DFT results

Formula, Symmetry, System, Method, Remark, Result
tetragonal Ni4Co4Fe, I4/mmm, -, r2SCAN, -, shear modulus 83 GPa; Young's modulus 222 GPa
monoclinic Na2GeS3, P21/c, -, perturbation theory (r²SCAN), -, "electronic permittivity, as AMSET was given it 4.0"
orthorhombic zirconium pentatelluride (ZrTe5), Cmcm, -, r²SCAN+D4, -, energy of formation -0.58 eV/atom
NiZr2N2, I4/mmm, -, r2SCAN, -, density 7.41 g/cm³; energy above competing phases 2 meV/atom; cohesive energy 6.68 eV/atom; states at Fermi level 0.40 per eV per atom
orthorhombic LaTeCl, Pnma, -, optB86b-vdW, -, net moment 0.00 μB/atom
tetragonal ZnBeSi2P4, I-4, -, r²SCAN+rVV10 with independent particles and HSE06's gap, -, spread of the onset of absorption between polarisations 0.01 eV; electronic permittivity by independent particles 8.86; limiting solar efficiency of a film 500 nm thick 6.8 %; absorption coefficient at 589 nm 0.08 per μm
orthorhombic scandium monocarbide (ScC), Pnma, -, r2SCAN, -, energy of formation -0.59 eV/atom
aluminate sodalite Al6Cd4O12S, -, -, r2SCAN, -, shear modulus 35 GPa; Young's modulus 94 GPa
monoclinic TaZrO4, P21/c, -, r²SCAN+rVV10, the magnetic order is undecided, net moment 0.08 μB/atom
tetragonal AgNdTe2, P-421m, -, r²SCANh, -, "electronic permittivity 8.88; lowest optical vibration at Γ 39 cm⁻¹; highest vibration at Γ, with the longitudinal shift 175 cm⁻¹"
Ni4CuAl3, P4/mmm, -, r2SCAN, -, calculated band gap 0.00 eV
trigonal ReTa2, P-3m1, -, r2SCAN, -, bulk modulus 259 GPa
hexagonal antimony(V) chloride (SbCl5), P63/mmc, -, r²SCAN+D4, -, density 2.64 g/cm³; energy above competing phases 22 meV/atom
orthorhombic monogermane (GeH4), P212121, -, r²SCAN+D4, -, volume 13.4 Å³/atom
kesterite SnZnAg2Te4, -, "start: HSE06, carriers: electrons", "G₀W₀@HSE06, with spin-orbit coupling where it matters, averaged at 300 K, over all directions", -, mean electron mass by G0W0 0.104 mₑ
monoclinic Sn3SrS4, Pm, -, ensemble Monte Carlo (on r²SCAN's valleys corrected by HSE06), -, drift velocity of electrons at 100 kV/cm 0.80 10⁷ cm/s